Calculated properties

According to PBEsol+DMFT, Ni₆Pt₄YLa (Immm) has a largest screened d-shell local moment in the paramagnetic phase of 0.266 μ_B, a largest instantaneous d-shell magnetic moment of 1.049 μ_B and a quasi-particle mass in units of the bare band mass of 1.907.
At the PET-OMat-S (machine-learned potential) level, Cu at the Rh position (CuRh) in PtRh₂Mg (P4/mmm) (1 in every 16 substituted) shows a substitution energy of -0.05 eV.